First-principles data

## wurtzite CdSe (P6_3mc, no. 186), Mn interstitial
r2SCAN+rVV10 results
shortest Mn–Se bond length, q = +2: 2.59 Å
shortest Mn–Se bond length, q = +1: 2.51 Å